Simulation summary

With r2SCAN, we obtain for an unsupported (11-20) film with a thickness of 0.8 nm, made of trigonal intermetallic Ni2Al3 (#164) (number of atomic layers: 4, T: 300 K, transport axis: [0001]) (remark: not checked against measurements) a ballistic conductance per width of 6.52 G₀/nm, a ballistic conductance per cross-sectional area of 0.632 ×10¹⁵ S/m², a ratio to the bulk's ballistic conductance per area of 1.48 and a ratio to the bulk's conductivity (at the same constant relaxation time) of 1.26.
With HISS, we obtain for indium substituting for hafnium near the interface of amorphous HfO2 on amorphous InGaZnO4 (0.4 Å from interface 1 into the amorphous HfO2 layer, 6 O neighbours, Fermi level at the valence-band maximum of amorphous InGaZnO4, elemental references tetragonal In and hcp Hf) (remark: one site in one model; includes a wider rearrangement of the stack; not converged with the cell's size; a hybrid's energy for a metal is a doubtful reference; not checked against measurements) a formation energy (charge +1) of 5.42 eV.
With transition-state theory on r2SCAN+rVV10, we obtain for the reaction Si-CH3 + H2S → Si-SH + CH4 of one molecule with one Si-CH3 bond in Si27C18O45H54 model of porous organosilicate glass (SiCOH) with two methyls for every three silicon atoms (at one 1.84 Å bond picked as typical, with the attacked Si bonded to O at 1.62, O at 1.62, O at 1.64 and C at 1.84 Å, and the leaving C to H at 1.09, H at 1.09, H at 1.10 and Si at 1.84 Å at angles of 111°, 111° and 111° to the bond) (remark: not checked against measurements; the glass is a bond-switching model; no tunnelling or back reaction) a log10 of the prefactor in s⁻¹ (including the zero-point term, 25 °C) of 11.9, a log10 of the rate constant in s⁻¹ (once the molecule is beside the bond, 400 °C) of -7.7, a log10 of the rate per bond in s⁻¹ (in equilibrium with the gas at 1 bar, 400 °C) of -11.8, a log10 of the prefactor in s⁻¹ (including the zero-point term, 400 °C) of 11.4, a log10 of the rate constant in s⁻¹ (once the molecule is beside the bond, 900 °C) of 0.3 and a log10 of the rate per bond in s⁻¹ (in equilibrium with the gas at 1 bar, 900 °C) of -4.5.
Calculations on the reaction Si-H* + Si2Cl6 → Si-Si(SiCl3)Cl2* + HCl (ligand exchange on a hydrogen-ended surface; SiCl3 = trichlorosilyl) on (2×1)-reconstructed Si0.5Ge0.5(100) surface with each dimer atom capped by a single hydrogen atom (1.22 nm² surface cell) with r2SCAN+rVV10 (remark: not checked against measurements; one random arrangement of the alloy) yield an activation barrier (from the adsorbed state) of 1.84 eV, a transition-state energy (relative to the separated reactants) of 1.36 eV, a reverse barrier (from the adsorbed products) of 1.03 eV and an overall barrier (largest rise from any state to a later one, desorption included) of 1.84 eV.
With HSE06 ΔSCF, we obtain for an N atom (bonded to 3 Si at 1.75 to 1.77 Å; 5.1 Å from the defect's centre; 0.9 Å into the 4H-SiC from the interface) at interstitial H (charge -1; 3.5 Å into the amorphous SiO2 from the interface) in a stack of nitrided SiO2 on 4H-SiC(11-20) (remark: atoms' shifts narrowly missed their lab check; one small model of the interface) a core-level N 1s binding energy (from the valence band maximum of 4H-SiC, calibrated to one measured line) of 395.62 eV.
With r2SCAN+rVV10, we obtain for the etch step *Sn + *OH + HBr(g) → *Sn-Br + H2O(g) (HBr turning OH into H2O) on hydroxylated rutile SnO2(110), with 4.7 terminal OH and 4.7 bridging OH per nm² (1.29 nm² surface cell) (remark: sensitive to the slab's thickness; the saddle covers only a later part of the step; charges from the smooth valence density) a Bader charge of the reacting Sn atom at the transition state of 2.47 e, a Bader charge of the reacting O atom at the transition state of -1.36 e, a Bader charge of the reacting Br atom at the transition state of -0.62 e and a Bader charge of the reacting H atom at the transition state of 0.64 e.
With HSE06, we obtain for near-interface O interstitial in the o-HfO2(100)/a-SiO2 stack (0.1 Å into the orthorhombic HfO2 from interface 1, bonded to 1 Hf + 1 O at charge +1, bonded to 1 Hf + 1 Si at charge -2) (remark: one site in one model; this method missed its lab check; includes rebonding) a mass-weighted displacement ΔQ between the charge states (0/-2) of 15.6 amu^½ Å.
With PBEsol, we obtain for volume diffusion of Si in fcc Rh (remark: the same calculation in r2SCAN missed its lab check) an activation energy including any defect formation of 3.24 eV.
Calculations on the band of the Hf-Cl stretch of Cl bonded to Hf (one mode per cell) at the reacting site before the step HfCl3* → HfCl2* + Cl* (earlier: HfCl4 dissociates at its bond to Cl) on bare monoclinic ZrO2(-111) (1.3 nm² cell) with PBEsol yield a mean length of the stretching bonds of 2.314 Å.
Calculations on an O atom (neighbours In at 2.14 Å (which has 5 O), In at 2.17 Å (6 O), In at 2.19 Å (5 O), In at 2.25 Å (5 O); 2.91 Å from the defect) at an O vacancy (charge +2; the missing O was bonded to 2 In and 2 Zn; nearest metals Zn at 2.0 Å, In at 2.2 Å, Zn at 2.3 Å, In at 2.4 Å and In at 3.6 Å) in amorphous indium zinc oxide with an atomic In:Zn ratio of 2:1 with LAK ΔSCF on r2SCAN geometries (remark: not checked against measurements; a learned potential made the glass; includes a lasting rearrangement of the glass; without the cell's charged background, about 0.2 eV higher per unit of positive charge) yield a core-level O 1s binding-energy shift (relative to its element's mean in the defect-free film) of 0.70 eV.
Calculations on Sb on Si's site near the interface of SiO2 on Si(001) (model 3) (distance to interface 2 = 1.2 Å, in a-SiO2, O coordination number 4) with r2SCAN (remark: one site in one model; shallow levels aren't counted; includes a wider rearrangement of the stack) yield a stable charge with the Fermi level at the VBM of Si of 1 e and a stable charge with the Fermi level at the CBM of Si of -1 e.
With r2SCAN on r2SCAN+rVV10 geometries, we obtain for a surface Ta atom (bonded to 10 Ta, and to O of the adsorbate; 0.1 Å above the adsorbate-free surface's top heavy atom; one of 2 alike) beside reacted OH (split into O (on Ta) and H (on Ta)) on bare (110)-oriented tantalum surface (θ = 0.81 nm⁻²) (remark: other products may be lower) a Bader charge of Ta (ground state) of 0.30 e, a Bader charge of Ta (with the core hole, counting its charge) of -0.38 e and a range of the initial-state Ta 4f7/2 shifts over the like atoms (highest less lowest) of 0.07 eV.
Calculations on gaseous AlMe(iPr) (name: isopropyl(methyl)aluminium) with binary-encounter-Bethe (BEB) theory on G0W0 levels//ωB97X-D3(BJ) (remark: not checked against measurements) yield an electron-impact ionization rate coefficient (Maxwellian electrons, kT = 2 eV) of 9.1e-16 m³/s, an electron-impact ionization rate coefficient (Maxwellian electrons, kT = 3 eV) of 5.3e-15 m³/s, an electron-impact ionization rate coefficient (Maxwellian electrons, kT = 5 eV) of 2.8e-14 m³/s and an electron-impact ionization rate coefficient (Maxwellian electrons, kT = 10 eV) of 1.3e-13 m³/s.
With LAK with a full core hole on r2SCAN geometries, we obtain for an O atom (neighbours Ga at 1.83 Å (which has 4 O), Zn at 1.97 Å (3 O), In at 2.13 Å (4 O); 2.75 Å from the defect) at an O vacancy (charge 0; the missing O was bonded to 2 In and 1 Zn; nearest metals In at 1.7 Å, In at 1.9 Å, Zn at 2.0 Å, Zn at 2.9 Å and Ga at 3.6 Å) in amorphous In-Ga-Zn oxide (In:Ga:Zn = 2:1:2) (remark: such values missed their lab check; a learned potential made the glass) a shift of the onset of the O K-edge absorption (relative to the same atom without the defect) of -0.24 eV and a shift of the centroid of the O K-edge absorption (relative to the same atom without the defect) of -0.13 eV.
With r2SCAN+rVV10, we obtain for the reaction (O)2ZrCl2* + H2O → (O)2ZrCl(OH)* + HCl (co-reactant's ligand exchange; following O-H* + ZrCl4 → O-ZrCl3* + HCl and then O-H* + O-ZrCl3* → (O)2ZrCl2* + HCl; the grafted Zr is bonded to two O and one OH of the surface) on amorphous SiO2 with 4.1 OH per nm² (1.45 nm² cell) (remark: this method missed its lab check on barriers; one patch of a glass that a learned potential made) an activation barrier (from the adsorbed state) of 0.90 eV, a transition-state energy (relative to the separated reactants) of -0.20 eV, a reverse barrier (from the adsorbed products) of 0.00 eV and an overall barrier (largest rise from any state to a later one, desorption included) of 1.50 eV.
With rev-vdW-DF2, we obtain for Zr(N(CH3)2)4 adsorbed on Al-terminated D023-ZrAl3(110) (remark: this method missed its lab check) an adsorption energy (negative if bound) of -2.56 eV and a formation energy (against Zr(s), CH4(g), NH3(g) and H2(g)) of 3.31 eV.
With r2SCAN+rVV10, we obtain for a 3-atom tin nucleus on the clean NiAl(110) surface (lowest-energy 3D or upright configuration) a shortest Sn-Sn distance within the cluster of 2.81 Å, a shortest distance to a surface Ni atom of 2.49 Å, a net Bader charge on the cluster of -0.06 e, a net Hirshfeld spin moment on the cluster of 0.2 μB and an adhesion energy against the free cluster frozen in this shape (positive if bound) of 5.17 eV.
With r2SCAN on HSE06 geometries, we obtain for an aluminum–silicon defect pair (Al_Si–Si_C) in 4H-SiC (4H polytype, charge 0, spin 1/2, on the quasi-cubic site of C and the quasi-cubic site of Si, about C3v symmetry, nucleus: C with 3 Si at 1.85 to 1.87 Å and 1 Al at 1.93 Å, 3.14 Å from the atom with the most spin, mean of 3 alike) (remark: in a test radical the isotropic part was over 25% off the all-electron value) an isotropic ¹³C hyperfine coupling a of 26.3 MHz and an axial ¹³C hyperfine coupling b (A∥ = a + 2b) of 6.44 MHz.
With r2SCAN ΔSCF on r2SCAN+rVV10 geometries, we obtain for an O atom (in C8H20N2OTa; bonded to H and Ta; accepting an H bond from O) of the adsorbed product of the step O-Ta(NtBu)(NEt2)2* + H2O → O-Ta(NtBu)(NEt2)(OH)* + HNEt2 (earlier: Ta(NtBu)(NEt2)3 binds at O-H and loses NEt2 as HNEt2) on (0001)-oriented hexagonal La2O3 with a hydroxylated surface carrying 10.0 OH sites per nm² (θ = 0.83 nm⁻²) (remark: its lab check passed, but had no case like this; one of several forms of this termination; the surface is metastable, as it has a lower form; the substrate's O line converged slowly; the product may have lower forms) an initial-state part of the O 1s shift (relative to the substrate's own line) of 1.77 eV.
With r2SCAN with semicore states, we obtain for an O atom (bonded to 4 Zn at 1.89 to 2.02 Å) in amorphous indium zinc oxide with an atomic In:Zn ratio of 1:5 (quenched structure 3, no defects) (remark: such values missed their lab check; a learned potential made the glass) a quadrupole coupling C_Q of ¹⁷O of 1.44 MHz.
Calculations on an O atom (bonded to 2 In and 1 Zn; to 1 In, 1 Ga and 1 Zn without the defect; 2.88 Å from the defect) at an O vacancy (charge +2; the missing O was bonded to 1 Ga and 2 Zn; nearest metals Zn at 2.0 Å, Ga at 2.4 Å, Zn at 2.7 Å, Zn at 2.8 Å and Ga at 3.3 Å) in amorphous In-Ga-Zn oxide (In:Ga:Zn = 2:1:3) with r2SCAN (remark: such values missed their lab check; a learned potential made the glass; includes a lasting rearrangement of the glass) yield a quadrupole coupling C_Q of ¹⁷O of 5.35 MHz and a field-gradient asymmetry η of 0.44.
With HSE06, we obtain for cadmium on a lattice site in cubic C (#227) (charge 0, spin 1, about C3v symmetry, nucleus: C with 4 C at 1.52 to 1.54 Å, 3.68 Å from the atom with the most spin, mean of 6 alike) a principal ¹³C hyperfine value (smallest in size) of 2.51 MHz, a principal ¹³C hyperfine value (middle in size) of 2.62 MHz, a principal ¹³C hyperfine value (largest in size) of 4.83 MHz and a core-polarization part of the isotropic ¹³C hyperfine coupling of -0.60 MHz.
Calculations on a tungsten interstitial defect in zincblende GaAs (#216) (spin-3/2 center with charge +3 and near-Td symmetry) with HSE06 yield a net spin on all the As atoms of 0.65 electrons, a net spin on all the Ga atoms of 0.21 electrons and a net spin on all the W atoms of 2.14 electrons.
With transition-state theory on r2SCAN+rVV10, we obtain for a single Ir adatom on Au(111) under 3% of biaxial compression (remark: not checked against measurements; functionals disagree on its spin) a rate per path of hopping in the easiest direction (25 °C) of 6.2e+09 s⁻¹, a rate per path of hopping in the easiest direction (100 °C) of 2.1e+10 s⁻¹ and a rate per path of hopping in the easiest direction (250 °C) of 8.8e+10 s⁻¹.
Calculations on HCHO* → CH2* + O* on Ir(111) already carrying 7.8 × 10¹⁴ Cl adatoms/cm² (surface cell area 1.03 nm²) with r2SCAN+rVV10//rev-vdW-DF2 (remark: the same calculation in rev-vdW-DF2 missed its lab check on clean surfaces' barriers; the barrier may be too high, as the path starts above the reactants' lowest state; the search may have missed a lower arrangement of the layer; a lower path, on which other bonds change too, may exist) yield an energy of the transition state relative to the gas-phase reactant of 1.82 eV and an energy of the transition state less that on the clean surface, both relative to the gas of 2.12 eV.
Calculations on the aqueous cleavage of the Si-C bond of Si(OH)3-CH3 (a cluster model of a low-k organosilicate) by water (2 further explicit waters, in pure water, direct path with no adduct) with r2SCAN-D4/SMD//B3LYP-D4 (remark: this method missed its lab check) yield a Gibbs energy barrier at 25 °C (largest rise from the reactants or any minimum reached first) of 192.0 kJ/mol and a log10 of the Eyring rate per bond in s⁻¹ (25 °C, in pure water) of -20.8.
Calculations on gaseous Hf(OMe)4(NHMe2) (name: (dimethylamine)tetramethoxohafnium) with G0W0@ωB97X-D3(BJ)//ωB97X-D3(BJ) (remark: not checked against measurements) yield a binding energy of occupied level 13 (counted from the highest, with levels of like energy grouped) of 15.6 eV, a binding energy of occupied level 14 (counted from the highest, with levels of like energy grouped) of 16.2 eV, a binding energy of occupied level 15 (counted from the highest, with levels of like energy grouped) of 17.3 eV, a binding energy of occupied level 16 (counted from the highest, with levels of like energy grouped) of 21.4 eV, a binding energy of occupied level 17 (counted from the highest, with levels of like energy grouped) of 21.4 eV and a binding energy of occupied level 18 (counted from the highest, with levels of like energy grouped) of 23.3 eV.
With rev-vdW-DF2, we obtain for Co(CO)4 adsorbed on Al/Co-terminated CoAl(110) precovered with 4.4 H per nm² (0.91 nm² cell) (remark: this method missed its lab check on clean surfaces; it may split as it lands; an adsorbed state may be short-lived) a change in adsorption energy from the clean surface (positive if weaker) of 0.10 eV.
Calculations on S penetration into Ru(10-10) (1.4 S atoms/nm², from the most stable surface site to the most stable site 2.15–4.3 Å below the surface) with RPBE on rescaled rev-vdW-DF2 geometries (remark: not checked against measurements; the saddle leads to a state with a displaced host atom) yield an overall barrier (without zero-point energy) of 6.32 eV.
With ωB97M-V/SMD//B3LYP-D4, we obtain for H2O2-mediated Si–O bond scission in the SiO2 model cluster SiF3-OSi(OH)3 in water without cleavage of the etchant's O–O bond (3 added explicit waters, c(etchant) = 1 mol/L, along the associative path) (remark: this method missed its lab check) a Gibbs energy of the third intermediate relative to the separated reactants (adduct, 25 °C) of 39.7 kJ/mol, a Gibbs energy of the fourth transition state relative to the separated reactants (Si-O breaks and H transfer, 25 °C) of 56.1 kJ/mol and a Gibbs energy of the product complex relative to the separated reactants (25 °C) of 49.1 kJ/mol.
Calculations on Sb solute in cubic intermetallic RuAl (#221) (Δμi ≤ 0 and vacancy E_f ≥ 0 as the only bounds on the rich limits, no limits from other compounds) with r2SCAN (remark: this method missed its lab check; may not be converged with the cell's size; this route is in doubt) yield an equilibrium activation energy of diffusion by Ru vacancies, from its most stable site (Ru-rich) of 5.84 eV and an equilibrium activation energy of diffusion by Ru vacancies, from its most stable site (Al-rich) of 2.52 eV.
Calculations on an Cs atom dissolved interstitially in amorphous Si2N2O (EF at midgap) with r2SCAN (remark: not checked against measurements; a learned potential made the glass; the guest binds to a flaw of the glass in some cells) yield a most stable charge state of 1 e.